We ran r2SCAN meta-GGA on La2AuIn7 [No. 99] and found that its density of states at the Fermi level is 0.28 per eV per atom.

We ran r2SCAN meta-GGA on Zr6NbAl5 [No. 10] and found that its partial DOS of Zr 4d states at E_F per eV and Zr atom is 0.98, its partial DOS of Nb 4d states at E_F per eV and Nb atom is 0.72 and its partial DOS of Al 3p states at E_F per eV and Al atom is 0.25.

We ran r2SCAN meta-GGA on ScCoGa2 [No. 63] (remark: metallic, and in good metals electrons carry most of the heat) and found that its Pugh ratio (K/G) is 2.40, its P-wave velocity V_P is 5.31 km/s, its transverse wave speed c_T is 2.75 km/s, its Debye velocity is 3.08 km/s, its Debye temperature is 369 K and its minimum lattice thermal conductivity is 0.98 W/m·K.

We ran HSE06 hybrid DFT on LiCaMnH8 [No. 82] and found that its theoretical minimum vertical gap between the valence and conduction bands is 3.99 eV and its theoretical E_g^SOC is 3.62 eV.